Computed values

DFT (r2SCAN) gives wurtzite HgS (P6$_3$mc, No. 186) an elastic stiffness constant C$_{44}$ of 12.26 GPa, a Hill-averaged Poisson ratio of 0.384, a longitudinal sound velocity v$_l$ (polycrystalline) of 3.241 km s⁻¹, a S-wave velocity of the polycrystalline material of 1.409 km s⁻¹ and an elastic Debye temperature θ$_D$ of 159.5 K. Measurements on HgS (cinnabar, P3121) find a longitudinal speed of sound of 2.4 km/s and a transverse speed of sound of 1.27 km/s. Measurements on HgS (phase not stated) find a Debye temperature of 152 K (calorimetric, extrapolated to 0 K).
PET-OMat-S (machine-learned potential) predicts that tetragonal calcium iridium nickel phosphide (Ca$_2$IrNi$_3$P$_4$) (P$\bar{4}$m2, No. 115) has an elastic stiffness constant C$_{44}$ of 72.79 GPa, a Hill-averaged Poisson ratio of 0.319, a longitudinal sound velocity v$_l$ (polycrystalline) of 5.580 km s⁻¹, a S-wave velocity of the polycrystalline material of 2.876 km s⁻¹ and an elastic Debye temperature θ$_D$ of 389.2 K.